Simulation summary

According to B2GP-PLYP-D3(BJ)//ωB97X-D3(BJ), the gas-phase dissociative ionization e⁻ + ZnMe(SiMe3) → ZnMe⁺ + SiMe3 + 2 e⁻ (remark: not checked against measurements) has a thermochemical threshold E_th(0 K) of 10.10 eV.